Computed values

At the DD-PBE0 on HSE06 geometries level, substitutional Mn on the Ga site paired with substitutional In on the Ga site in wurtzite GaN (charge +2, spin 1, about C1 symmetry, nucleus: Ga with 4 N at 1.92 to 2.05 Å, 3.21 Å from the atom with the most spin) (remark: the isotropic part lacks core polarization) shows an isotropic hyperfine parameter a(⁶⁹Ga) of 23.9 MHz and an anisotropic part (A∥ − a_iso)/2 of the ⁶⁹Ga hyperfine interaction of 2.02 MHz.
According to PBEsol on HSE06 geometries, substitutional Li on the Ga site paired with substitutional Cl on the O site in monoclinic Ga₂O₃ (charge 0, spin 1/2, on the Ga site with 4 O at a mean 1.84 Å and the O site with 3 Ga at a mean 1.91 Å, about C1 symmetry, nucleus: Ga with 6 O at 1.92 to 2.08 Å, 2.0 Å from the atom with the most spin) (remark: the isotropic part lacks core polarization) has an isotropic hyperfine parameter a(⁶⁹Ga) of -53.9 MHz and an anisotropic part (A∥ − a_iso)/2 of the ⁶⁹Ga hyperfine interaction of -0.39 MHz.